Computed values

rev-vdW-DF2 predicts that the reaction Ti(N(CH3)2)2Cl2* → Ti(N(CH3)2)Cl2* + N(CH3)2* on Al-terminated Al3Ti(110) precovered with 2.9 N(CH3)2 per nm² (1.4 nm² surface supercell) (remark: the layer rearranges into a higher form than its reference, and a lower one may exist) has a Ti-N distance in the transition state (breaking bond) of 2.93 Å, a magnitude of the transition state's imaginary frequency (rigid slab) of 50 cm-1 and a zero-point correction to the forward barrier of 0.02 eV.